RbK2Cu3As2 [R-3m] / MACE-MPA-0 (machine-learned potential) / volume per atom 26.0 Å³ per atom
Pb2Cd2S3Te [Pm] / r2SCAN+SOC / volume per atom 30.3 Å³ per atom
Ti-W compound TiW3 [Immm] / HSE06 / volume per atom 15.8 Å³ per atom
Pb3Cd2SeTe4 [R-3m] / r2SCAN / volume per atom 31.0 Å³ per atom
Li2HfCl6 [R-3], -3% uniaxial strain along [11-20] / PET-OMat-S+D3(BJ) (machine-learned potential) / volume per atom 21.7 Å³ per atom
In3GaP2As2 [Amm2] / r2SCAN / volume per atom 25.6 Å³ per atom
CsKH2I4 [I422] / PET-MAD-S 1.6 (machine-learned potential) / volume per atom 38.9 Å³ per atom
PtPdAl2 [Fm-3m] / EAM (force field) / volume per atom 15.5 Å³ per atom